{"compound": "clean (100) surface of TiN", "system": "C atom (bonded to 3 H and C) of intact adsorbed acetic acid, adsorbed at a surface density of 0.86 × 10¹⁴ per cm²", "method": "r²SCAN ΔSCF on r²SCAN+rVV10 geometries", "remark": "its lab check passed, but had no case like this; the hole is probably overscreened in this small cell; a charge-transfer final state, so the main line may lie higher", "C 1s binding energy (referenced to the Fermi level, calibrated to one measured line) [eV]": 286.98}
{"compound": "w-AlN:Sc with Sc at 25% of cation sites", "system": "(0001)-oriented film at +1% biaxial strain, single Al36Sc12N48 special quasirandom structure, monodomain", "method": "r²SCAN+rVV10", "remark": "not checked against measurements", "effective thin-film piezoelectric coefficient d33,f (substrate-clamped, along the surface normal) [pm/V]": 11.45}
{"compound": "Si3≡Si• dangling bond near the SiO2/Si(001) interface, model 3", "system": "0.8 Å into the Si from interface 2, total charge +1, reaction: Si-H + H in a bond of the channel → bare Si + H2", "method": "r2SCAN", "remark": "one path at one site in one model; the H2 is bound to the site; the reactants have a lower arrangement; only H's modes are counted; the same calculation in HSE06 missed its lab check", "vibrational zero-point term in the forward activation barrier for ¹H [eV]": -0.068, "ΔZPE of the forward barrier for D [eV]": -0.048, "zero-point energy correction to the reverse barrier for hydrogen [eV]": -0.040, "zero-point energy correction to the reverse barrier for deuterium [eV]": -0.028, "ΔE_ZPE (reaction, H) [eV]": -0.028, "ΔZPE of reaction for D [eV]": -0.020}
{"compound": "glassy InGaZnO4", "system": "Ga atom (bonded to 5 O at 1.85 to 2.07 Å), sample 2, generated by quenching, no defect introduced", "method": "LAK on r²SCAN geometries", "remark": "such values missed their lab check; a learned potential made the glass; the sign means little, as η is near 1", "⁷¹Ga quadrupole coupling constant (C_Q) [MHz]": -22.0}
{"compound": "In-Ga-Zn oxide (amorphous, 2:2:1 metal atomic ratio)", "system": "O atom (neighbours Ga at 1.86 Å (which has 4 O), Zn at 1.95 Å (4 O), Zn at 1.97 Å (4 O)), sample 5, generated by quenching, no defect introduced", "method": "HSE06 ΔSCF on r²SCAN geometries", "remark": "not checked against measurements; a learned potential made the glass", "O 1s core-level shift (CLS) from the mean O binding energy in the pristine film [eV]": -0.16}
{"compound": "gaseous WO(NH2)2", "system": "name: diamidooxotungsten", "method": "r²SCAN-D4//ωB97X-D3(BJ)", "remark": "not checked against measurements", "IP_vert [eV]": 6.88, "adiabatic ionisation potential (AIP) [eV]": 6.85, "adiabatic EA [eV]": 0.48, "vertical detachment energy (VDE) of the anion [eV]": 1.09}
{"compound": "Y3Ni7B2", "space_group": "P63/mmc", "system": "structure optimized with r2SCAN", "method": "r²SCAN + Boltzmann transport with a constant mean free path", "remark": "this method missed its lab check", "ordinary low-field Hall coefficient RH for B ∥ a at 295 K (negative for electrons) [×10⁻¹⁰ m³/C]": -5.69, "weak-field ordinary Hall constant at 295 K for a c-axis field (positive if hole-like) [×10⁻¹⁰ m³/C]": -4.91, "ordinary ⟨RH⟩ (295 K, B → 0, orientation average) [×10⁻¹⁰ m³/C]": -5.43}
{"compound": "gaseous Sc(SiH3)Cl2⁻", "system": "doublet, anion of: dichloro(silyl)scandium", "method": "ωB97X-D3(BJ)", "Hirshfeld atomic charge of Sc [e]": 0.19, "Hirshfeld partial charge on the silyl ligand [e]": -0.41, "Hirshfeld charge on each Cl atom [e]": -0.39, "Sc Hirshfeld spin population": 0.94, "SiH3 group spin population (Hirshfeld)": 0.03, "Hirshfeld atomic spin population of each Cl": 0.02}